Calculations on an ordered monolayer of the phosphonic acid C11H26NO3P (R-PO(OH)2 → RPO3H* + ½ H2, R = 11-aminoundecyl) on bare Ir(111) surface (areal density 4.49 nm⁻², 2-molecule supercell) with optB88-vdW on rev-vdW-DF2 geometries (remark: not checked against measurements; noisy by about 0.05 eV) yield a Φ_bare of 5.77 eV.